First-principles data

- reaction Ru(C2H4)Cp(CO)2* → RuCp(CO)2* + C2H4* on Ru(0001): RPBE//rev-vdW-DF2 (remark: the barrier may be far too high, as the path may not begin at the reactant's lowest pose) activation energy from the adsorbed reactant 1.05 eV
- dissociation of adsorbed AlH(N(CH3)3) into adsorbed AlH and adsorbed N(CH3)3 on Mo(110): optB88-vdW//rev-vdW-DF2 (remark: the same calculation in rev-vdW-DF2 missed its lab check) activation energy from the adsorbed reactant 1.21 eV